First-principles data

## (101)-oriented alpha-cristobalite SiO2 with 4.9 Q3 Si-OH surface sites per nm², band of the Hf-Cl stretch of Cl bonded to Hf (mixed with the motion of the slab's own bonds; 3 modes per cell) at the reacting site after the step Al-O-H* + HfCl4 → Al-O-HfCl3* + HCl (earlier: AlMe3 monomer binds at O-H and loses Me as CH4, then H2O replaces the grafted group's Me with OH, releasing CH4 (twice)), 1.6 nm² cell
GGA-PBEsol results
remark: not checked against measurements; the product may have lower forms; less sure, as it couples to atoms that were held
out-of-plane IR intensity per cell: 3.5 km/mol

## otherwise H-terminated Si(110), band of the bend of SiH bonded to Ge and two Si (2 modes per cell) at the reacting site after the step Si2H6(g) → Si2H5* + H* (at two bonded surface atoms (bare Ge and bare Ge)), 1.3 nm² cell
rev-vdW-DF2 results
remark: not checked against measurements; the product may have lower forms
out-of-plane IR intensity per cell: 1.8 km/mol